RPBE ΔSCF on r2SCAN+rVV10 geometries gives a surface Ni atom (bonded to 5 Si, and to 2 C of the adsorbate; 0.2 Å above the adsorbate-free surface's top heavy atom) beside reacted MgCp2 (split into C5H5Mg (on Ni) and C5H5 (on Ni and Si)) on clean NiSi(010) (Pnma setting, b the shortest axis) (at a coverage of 0.89/nm²) (remark: its lab check passed, but had no case like this; the thin slab distorts; the surface is metastable, as it has a lower form; other products may be lower) a Ni 2p3/2 binding energy shift relative to the substrate peak of -0.88 eV.